Simulation summary

Crystal	Case	Method	Remark	Core-level Ir 4f binding-energy shift (relative to Ir on Al's site at charge 0) [eV]
sapphire (Al2O3)	Ir(i) center, charge +1, atom: Ir with 6 O at 2.01 to 2.54 Å and 2 Al at 2.20 to 2.36 Å, part of the defect	PBEsol ΔSCF on r2SCAN geometries	such values missed their lab check, which had only other elements; the frozen core may make Ir's shifts too large	-1.14